DFT results

hybrid DFT (HSE06) run on VNiO4(001) (No. 12), 18.0 Å film (remark: doubtful: it includes the strain energy of another functional's geometry) finished: γ_surf = 0.26 J/m^2
HSE12s run on In4ScY3(110) (No. 123), 5.1 Å film (remark: doubtful: it includes the strain energy of another functional's geometry) finished: γ_surf = 0.95 J/m^2
hybrid DFT (HSE06) run on NaClF2(10-10) (No. 166), 6.5 Å film (remark: doubtful: it includes the strain energy of another functional's geometry) finished: γ_surf = 0.27 J/m^2
DFT (r2SCAN) run on ZnPt3V2(110) (No. 123), 5.8 Å film finished: γ_surf = 2.43 J/m^2
mBEEF run on OsCeSi3(100) (No. 107), 12.5 Å film (remark: doubtful: it includes the strain energy of another functional's geometry) finished: γ_surf = 1.54 J/m^2
DFT-PBEsol run on Zn4CdSe2Te3(11-20) (No. 160), 8.4 Å film finished: γ_surf = 0.25 J/m^2
DFT (LDA) run on CaCl2-type PtO2(100), 6.7 Å film (remark: doubtful: it includes the strain energy of another functional's geometry) finished: γ_surf = 2.15 J/m^2
HISS run on Cu5Ag(010) (No. 38), 7.9 Å film (remark: doubtful: it includes the strain energy of another functional's geometry) finished: γ_surf = 1.28 J/m^2
DFT-PBEsol run on CoPt2Ni (P4/mmm), (110) surface, 5.7 Å film finished: γ_surf = 2.53 J/m^2
DFT (r2SCAN) run on BiSO3F(010) (No. 11), 7.1 Å film finished: γ_surf = 0.25 J/m^2
DFT-PBEsol run on AlCuZr(10-10) (No. 189), 17.0 Å film finished: γ_surf = 2.22 J/m^2
rMS-RPBEl run on BaSiF6(11-20) (No. 166), 14.4 Å film (remark: doubtful: it includes the strain energy of another functional's geometry) finished: γ_surf = 0.14 J/m^2
SevenNet-l3i5 (machine-learned potential) run on Ba2Ag (P-3m1), (10-10) surface, 12.3 Å film finished: γ_surf = 0.19 J/m^2
DFT-PBEsol run on LaNa3Cl6(10-10) (No. 148), 8.1 Å film (remark: doubtful: the cell, or its vacuum, may be too small for this result) finished: γ_surf = 0.17 J/m^2
DFT-PBEsol run on Ag2Ca3Ge4(010) (No. 12), 4.4 Å film finished: γ_surf = 0.93 J/m^2
hybrid DFT (HSE06) run on La4HfAs5 (I4), (100) surface, 9.4 Å film (remark: doubtful: it includes the strain energy of another functional's geometry) finished: γ_surf = 0.92 J/m^2
DFT-PBEsol run on PdNb3S6(11-20) (No. 148), 5.8 Å film finished: γ_surf = 0.61 J/m^2
DFT (LDA) run on tetragonal FeSi2(001), 20.4 Å film (remark: doubtful: it includes the strain energy of another functional's geometry) finished: γ_surf = 2.42 J/m^2
hybrid DFT (HSE06) run on GaTi2N MAX phase(10-10), 10.3 Å film (remark: doubtful: it includes the strain energy of another functional's geometry) finished: γ_surf = 2.78 J/m^2
HISS run on L12 In3Yb(111), 10.5 Å film (remark: doubtful: it includes the strain energy of another functional's geometry) finished: γ_surf = 0.68 J/m^2
PET-OMat-S (machine-learned potential) run on Ta2W4Mo (Cm), (010) surface, 9.0 Å film finished: γ_surf = 2.96 J/m^2
hybrid DFT (HSE06) run on SnPb4S4Se(010) (No. 8), 4.2 Å film finished: γ_surf = 0.13 J/m^2
DFT (r2SCAN) run on Ni6Pd2N(111) (No. 225), 12.7 Å film finished: γ_surf = 1.91 J/m^2
HISS run on Sc4Zr5 (I4/mmm), (110) surface, 20.2 Å film (remark: doubtful: it includes the strain energy of another functional's geometry) finished: γ_surf = 1.16 J/m^2
hybrid DFT (HSE06) run on NiZr4P(101) (No. 124), 8.1 Å film (remark: doubtful: it includes the strain energy of another functional's geometry) finished: γ_surf = 1.81 J/m^2
DFT (r2SCAN) run on Ga2PdY2(010) (No. 12), 4.3 Å film finished: γ_surf = 1.43 J/m^2
PET-OMat-S (machine-learned potential) run on CrHfP(10-10) (No. 189), 17.0 Å film finished: γ_surf = 2.17 J/m^2
DFT-PBEsol run on Cu8Cr(001) (No. 139), 5.4 Å film finished: γ_surf = 1.82 J/m^2
r²SCAN+SOC run on SnNb4C2S(11-20) (No. 187), 4.9 Å film (remark: doubtful: it includes the strain energy of another functional's geometry) finished: γ_surf = 2.00 J/m^2
DFT-PBEsol run on Zn3BeTe4(100) (No. 121), 6.0 Å film finished: γ_surf = 0.87 J/m^2
MS1 run on ScAsTe(010) (No. 62), 9.7 Å film (remark: doubtful: it includes the strain energy of another functional's geometry) finished: γ_surf = 0.97 J/m^2
hybrid DFT (HSE06) run on RhNi3 (Pmmn), (100) surface, 8.2 Å film (remark: doubtful: it includes the strain energy of another functional's geometry) finished: γ_surf = 1.26 J/m^2